Computed values

r²SCAN+rVV10 gives V_As (q = 0) (site 1 of 4) in Ga3Al2PAs4 (space group P1, No. 1) (30 atoms/cell) (remark: doubtful: the moment doesn't fit the electron count, so bands are partly filled on this k-mesh) a M_tot per cell of 0.841 μ_B and a maximum atom-resolved spin moment of 0.100 μ_B.

r²SCAN+rVV10 predicts that Fe_Ga (next to 3 As and 1 P) in Ga3Al2P2As3 (space group C2, No. 5) (1-in-9 replacement) has a calculated largest Eg near the Fermi energy of 0.625 eV and a calculated HOMO-LUMO gap of 0.625 eV.

PBEsol predicts that the (010) facet of KMnF4 (potassium tetrafluoromanganate(III)) (space group P21/c, No. 14) (7.7 Å thick film) has a conduction band minimum below the vacuum level of 3.84 eV.

HSE06 predicts that a RbK2P(110) slab (space group Fm-3m, No. 225) (16.8 Å thick film) has a surface formation energy of 0.27 J/m2.

PBEsol predicts that a PbSn2S2Se(110) slab (space group Cmc21, No. 36) (5.7 Å thick film) has an E_vac − E_VBM of 4.92 eV.

HSE06 gives RbCl2 (space group P-1, No. 2) a calculated E_gap of 3.76 eV.

r2SCAN gives a Sc2InSe(11-20) slab (space group P63/mmc, No. 194) (9.1 Å thick film) an average nearest-neighbor distance ⟨dNN⟩ of 2.711 Å, a film thickness t from the outermost nuclear positions of 7.948 Å and a minimum interatomic distance of 2.605 Å.

PBEsol predicts that a neutral Mg vacancy (next to 4 In and 4 Mg) in Ca3Mg3In8 (space group C2/m) (28-atom cell) has a density of electronic states g(E) within roughly 0.4 eV on either side of the Fermi level of 0.372 states/eV per atom.

PET-OMat-S (machine-learned potential) predicts that Mo_Si (q = 0) in MoRu2Si (space group P4/mmm, No. 123) (32-atom supercell, referenced to the pure elements) has a defect formation energy of 1.98 eV.

r2SCAN gives Br_i (q = 0) in In2SnBr2I2 (space group P-1, No. 2) (35-atom supercell, referenced to the pure elements) (remark: doubtful: it includes the strain energy of another functional's geometry) a defect formation energy of -0.33 eV.

r²SCAN+D3(BJ) gives a nanosheet of SnSSe (space group P63mc, No. 186) (2-layer) a harmonic mean of the directional hole effective masses of 0.416 m₀.

PBEsol predicts that LiBaP (space group P63/mmc, No. 194) has a volume of 24.7 Å^3/atom.